{"formula": "SiO2/4H-SiC(1-100)", "case": "Si atom (bonded to 2 O at 1.63 to 1.69 Å and 1 C at 2.15 Å; 2.6 Å from the defect's centre; 1.5 Å into the amorphous SiO2 from the interface) at interstitial C (charge 0; 0.9 Å into the 4H-SiC from the interface) in a stack", "xc": "PBEsol ΔSCF on HSE06 geometries", "remark": "atoms' shifts narrowly missed their lab check; one small model of the interface; includes a wider rearrangement of the stack; atoms move off their sites; the frozen core made Si's shifts 12% too large in test molecules; includes this model's interface dipole", "Si 2p CLS vs. the mean BE inside defect-free 4H-SiC [eV]": -0.01, "initial-state term of the Si 2p XPS chemical shift, measured from the mean peak position within the 4H-SiC of the defect-free model [eV]": -0.29, "final-state contribution to the Si 2p core-level shift relative to the mean line inside defect-free 4H-SiC [eV]": 0.28}
{"formula": "SiO2/Si(111) (model 2)", "case": "Si atom (bonded to 3 Si at 2.36 to 2.37 Å; 0.0 Å from the defect's centre; 0.6 Å into the Si from the interface) at a Si dangling bond (backed by three Si, a centre of the Pb family) (charge -1; 0.6 Å into the Si from the interface) in a stack", "xc": "HSE06 ΔSCF", "remark": "atoms' shifts narrowly missed their lab check; one small model of the interface; the frozen core made Si's shifts 12% too large in test molecules", "Si 2p core-level shift relative to the mean binding energy inside defect-free Si [eV]": -1.52}